DFT results

MnCo2Al4 [R-3m], (0001) surface
functional: DFT (r2SCAN)
remark: on (0001), C next to Al, H to Al and Co
r2SCAN E$_{act}$ for surface dissociation of CH$_4$ (gas-phase initial state): 0.882 eV
E$_{TS}$ for CH$_4$ dissociation in r2SCAN: 0.88 eV

Tb3Au2In3 [P-62m], (10-10) surface
functional: DFT (r2SCAN)
remark: on (10−10), C next to Tb, H to In and Tb
r2SCAN E$_{act}$ for surface dissociation of CH$_4$ (gas-phase initial state): 0.675 eV
E$_a$(CH$_4$* dissociation, r2SCAN): 0.78 eV
E$_{TS}$ for CH$_4$ dissociation in r2SCAN: 0.67 eV
r2SCAN final-state (FS) energy of CH$_4$ split into neighbouring adsorbates: -0.43 eV

RuNaAs (1 0 0) surface [P4/nmm]
functional: DFT (r2SCAN)
remark: on (100), next to Ru
r2SCAN E$_{act}$ for surface dissociation of CH$_4$ (gas-phase initial state): 0.493 eV
E$_a$(CH$_4$* dissociation, r2SCAN): 0.58 eV
E$_{TS}$ for CH$_4$ dissociation in r2SCAN: 0.49 eV
r2SCAN final-state (FS) energy of CH$_4$ split into neighbouring adsorbates: 0.06 eV

Ga$_4$Co$_2$Tc (0001) surface [R$\bar{3}$m]
functional: DFT (r2SCAN)
remark: on (0001), next to Co
r2SCAN E$_{act}$ for surface dissociation of CH$_4$ (gas-phase initial state): 1.061 eV
E$_{TS}$ for CH$_4$ dissociation in r2SCAN: 1.06 eV

hexagonal HfB$_2$ (0001) surface
functional: DFT (r2SCAN)
remark: on the Hf side of (0001), next to Hf
r2SCAN E$_{act}$ for surface dissociation of CH$_4$ (gas-phase initial state): 0.463 eV
E$_{TS}$ for CH$_4$ dissociation in r2SCAN: 0.46 eV
r2SCAN final-state (FS) energy of CH$_4$ split into neighbouring adsorbates: -1.59 eV

La$_3$LiGe$_3$ (0 1 0) surface [Cmcm]
functional: DFT (r2SCAN)
remark: on (010), C next to La and Li, H to Ge and La
r2SCAN E$_{act}$ for surface dissociation of CH$_4$ (gas-phase initial state): 0.91 eV
E$_a$(CH$_4$* dissociation, r2SCAN): 1.10 eV
E$_{TS}$ for CH$_4$ dissociation in r2SCAN: 0.91 eV
r2SCAN final-state (FS) energy of CH$_4$ split into neighbouring adsorbates: 0.14 eV

Mg2TiIr3 [P-3m1], (10-12) surface
functional: DFT (r2SCAN)
remark: on (10−12), next to Ir
r2SCAN E$_{act}$ for surface dissociation of CH$_4$ (gas-phase initial state): 0.297 eV
E$_{TS}$ for CH$_4$ dissociation in r2SCAN: 0.30 eV

LiGeTe2 [P-1], (001) surface
functional: DFT (r2SCAN)
remark: on (001), C next to Ge, H to Ge and Te
r2SCAN E$_{act}$ for surface dissociation of CH$_4$ (gas-phase initial state): 1.68 eV
E$_a$(CH$_4$* dissociation, r2SCAN): 1.83 eV
E$_{TS}$ for CH$_4$ dissociation in r2SCAN: 1.68 eV